Calculated properties

According to PET-OMAD-S (machine-learned potential), MgCd3As8 (C222) has a transverse speed of sound in a polycrystal of 1.775 km/s and an elastic Debye temperature of 203.6 K.
At the PBEsol level, monoclinic ordered Ga0.25Al0.75As (Cm) shows a transverse speed of sound in a polycrystal of 3.087 km/s and an elastic Debye temperature of 360.2 K.